Calculated properties

Task: estimate the optB88-vdW//rev-vdW-DF2 result for breakdown of SiF3CH3 already adsorbed on ruthenium (0001) into CH3* and SiF3* (remark: not checked against measurements).
Answer: ΔrE for separately adsorbed species -0.61 eV

Q: What does rev-vdW-DF2 give for the reaction cyclo[CCH(O)CHCHCHCH]* → cyclo[CCH(O)CCHCHCH]* + H* on Mo(111) (remark: not checked against measurements)?
A: The ΔrE for separately adsorbed species is -0.14 eV.

Task: estimate the rev-vdW-DF2 result for the reaction H2* → 2 H* on Ir(111) (remark: not checked against measurements).
Answer: ΔrE for separately adsorbed species -0.96 eV

Q: What does rev-vdW-DF2 give for the dissociation of adsorbed CHNH2 into adsorbed CNH2 and H on Rh(111) (remark: not checked against measurements)?
A: The ΔrE for separately adsorbed species is -0.47 eV.